palladium phosphide Pd₁₅P₂ (R3̄, No. 148) / DFT (r2SCAN) / elastic stiffness C15 -12.8 GPa